Computed values

Task: estimate the DFT-r2SCAN result for Mg2Zn2SSe3 [P3m1].
Answer: theoretical band gap 2.25 eV